According to r2SCAN, hexagonal CoSn in P6$_3$/mmc has a density of 8.832 g/cm^3, an average nearest-neighbour interatomic distance of 2.576 Å, a cell length a of 3.853 Å, a lattice parameter c of 5.195 Å and an avg. NN distance at the Co site (6 neighbors) of 2.576 Å.
According to LDA, rhombohedral Zr$_4$CN$_3$ in R$\bar{3}$m has a calculated band gap of 0.00 eV.
At the optB88-vdW level, monoclinic In$_2$GaAlP$_3$Sb in Cm (-1% (001) biaxial strain) shows an energy relative to the unstrained structure of 1.271 meV/atom and an average in-plane stress (σ$_{xx}$ + σ$_{yy}$)/2 (tensile > 0) of -0.931 GPa.
At the optB88-vdW level, tetragonal Hg$_4$Cu in I4/mmm (remark: doubtful: it relaxed to a cell whose proportions differ from the given one's by over 8%) shows an electronic density of states near the Fermi level (within about 0.2 eV) of 0.286 states/eV per atom.
According to r2SCAN, hexagonal TiAu$_5$ in P$\bar{6}$2m has a ρ$_{ph}$(300 K) in the ab plane of 30.07 μΩ cm, a phonon resistivity ρ$_{ph}$ parallel to c at room temperature of 26.05 μΩ cm and an electron mean free path at room temperature of 5.098 nm.
At the SevenNet-0 (machine-learned potential) level, Hg2Cd4S3Se3 in P3m1 shows an arithmetic mean of the Voigt and Reuss shear moduli of 13.14 GPa, an isotropic Young's modulus in the Voigt–Reuss–Hill (VRH) scheme of 36.00 GPa, a second-order elastic constant C$_{11}$ of 65.90 GPa, a second-order elastic constant C$_{12}$ of 40.64 GPa, a second-order elastic constant C$_{13}$ of 33.30 GPa and a second-order elastic constant C$_{33}$ of 69.73 GPa.
At the SevenNet-l3i5 (machine-learned potential) level, rhombohedral LaAgSeTe in R$\bar{3}$m shows a ΔE$_f$ of -1.22 eV/atom.
According to r2SCAN, monoclinic Fr$_2$Cs$_3$NaH$_6$ in Cm has a V/N of 29.6 Å^3/atom.
According to PBEsol+DMFT, ZrCo2Si2 in I4/mmm has a largest screened d-shell local moment in the paramagnetic phase of 0.122 μB, a maximum equal-time d-shell moment of 1.353 μB and a quasiparticle mass enhancement of 1.233.
At the LDA level, cubic TiPdGe in F$\bar{4}$3m shows a second-order elastic constant C$_{44}$ of 81.58 GPa, a Poisson's ratio (Hill) of 0.339, a v$_L$ (polycrystal) of 5.621 km s⁻¹, a polycrystalline transverse sound velocity of 2.772 km s⁻¹ and an elastic Debye temperature θ$_D$ of 363.7 K.
At the vdW-DF3-opt1 level, orthorhombic NbAu in Cmme shows an electronic density of states near the Fermi level (within about 0.2 eV) of 0.590 states/eV per atom and an average Fermi velocity of 5.233 10⁵ m/s.
At the r²SCAN+SOC level, tetragonal Ba$_2$VO$_4$ in I4/mmm shows a magnetic moment per atom of 0.14 μ_B/atom.